Formula & Symmetry & Case & Functional & Remark & Result \\
\hline
TiNbCu & P4/nmm & - & PET-OMat-S (machine-learned potential) & - & bulk modulus 135 GPa \\
TcNiPdSe6 & P312 & - & LDA & doubtful: a missing or small moment may come from starting with too little spin, or none & density of states within about 0.2 eV of the Fermi level 0.864 states/eV per atom; largest spin moment on one atom 0.008 μB \\
Ca2Pt5AuAl4 & Cmmm & +1.5% uniaxial strain along [001], other dimensions held & HSE12 & - & calculated band gap 0.00 eV \\
Rh4Zn3Al & I4/mmm & - & PBEsol & without LO-TO splitting & top optical phonon 315 cm⁻¹ \\